Calculated properties

| Crystal | Space group | Case | Functional | Remark | Result |
|---|---|---|---|---|---|
| Pt | Fm-3m | kink on the close-packed B-type step (triangular microfacet) on the (111) surface, unreconstructed, from the vicinal (17 19 9) surface with kinks 12.5 Å apart and terraces 8.0 Å wide | GGA-PBEsol | the same calculation in r2SCAN+rVV10 missed its lab check; not converged with the slab's thickness or the k-mesh | kink formation energy 262 meV; mean distance between thermal kinks (estimated at 25 °C for independent kinks) 3700 nm; mean distance between thermal kinks (estimated at 200 °C for independent kinks) 85 nm; mean distance between thermal kinks (estimated at 400 °C for independent kinks) 13 nm |
| Mo | Im-3m | kink in a step parallel to the [001] direction on the (110) facet, unreconstructed, from the vicinal (14 7 -1) surface with kinks 10.9 Å apart and terraces 6.6 Å wide | r²SCAN+rVV10 on rescaled PBEsol geometries | this method missed its lab check; not converged with the slab's thickness or the k-mesh; negative in at least one functional, perhaps from numerical error or the kinks' interaction | kink formation energy -29 meV |
| Rh | Fm-3m | kink on the close-packed B-type step (triangular microfacet) on the (111) surface, unreconstructed, from the vicinal (13 15 7) surface with kinks 9.3 Å apart and terraces 7.7 Å wide | RPBE on rescaled PBEsol geometries | the same calculation in r2SCAN+rVV10 missed its lab check | kink formation energy 233 meV; mean distance between thermal kinks (estimated at 25 °C for independent kinks) 1200 nm; mean distance between thermal kinks (estimated at 200 °C for independent kinks) 41 nm; mean distance between thermal kinks (estimated at 400 °C for independent kinks) 7.7 nm |
| Cu | Fm-3m | kink in a step parallel to the [011] direction on the (100) facet, unreconstructed, from the vicinal (11 -2 1) surface with kinks 7.6 Å apart and terraces 9.3 Å wide | RPBE on rescaled PBEsol geometries | the same calculation in r2SCAN+rVV10 missed its lab check; not converged with the slab's thickness or the k-mesh | kink formation energy 102 meV; mean distance between thermal kinks (estimated at 25 °C for independent kinks) 6.8 nm; mean distance between thermal kinks (estimated at 200 °C for independent kinks) 1.8 nm; mean distance between thermal kinks (estimated at 400 °C for independent kinks) 0.98 nm |